Computed values

According to r2SCAN, static, by perturbation theory, Sr2NO6H3 [P-62m, no. 189] has a powder-averaged static d of 0.33 pm/V and a largest static d for like polarisations of 0.48 pm/V.

At the r2SCAN, static, by perturbation theory level, SnBaP2S6 [P21, no. 4] shows a powder-averaged static d of 5.92 pm/V and a largest static d for like polarisations of 9.61 pm/V.

At the r2SCAN, static, by perturbation theory level, Zn6B2F9As3 [P31m, no. 157] shows a powder-averaged static d of 6.91 pm/V and a largest static d for like polarisations of 10.00 pm/V.

At the r2SCAN, static, by perturbation theory level, AlSbSe3 [Cmc21, no. 36] shows a powder-averaged static d of 26.12 pm/V and a largest static d for like polarisations of 37.39 pm/V.